Calculated properties

Task: estimate the PBEsol + Landauer transport result for Mn at the Σ3(112)[1-10] symmetric tilt GB in fcc Ir (substituted for Ir, areal solute concentration 1.38 atoms/nm²) (remark: the same calculation in r2SCAN missed its lab check on pure metals' clean boundaries; what a magnetic solute adds depends strongly on the functional; may not be converged).
Answer: excess specific resistance relative to the clean boundary 0.047 fΩ m², area-specific resistance 0.610 fΩ m², electron reflection coefficient R (mean) 55.1 % and Landauer conductance per unit cross-sectional area 0.9035 ×10¹⁵ S/m²

Task: estimate the DD-RSH-CAM result for interstitial nickel (Ni_i) in hafnon (hafnium silicate) (remark: a lower state may be missing; less sure for a partly filled d or f shell; this method missed its lab check).
Answer: triple donor level (2+/3+) above Ev 0.41 eV, triple donor level (2+/3+) below Ec 8.49 eV, double donor level (1+/2+) above Ev 5.62 eV, double donor level (1+/2+) below Ec 3.28 eV, transition level (1−/1+) above Ev 7.32 eV and transition level (1−/1+) below Ec 1.58 eV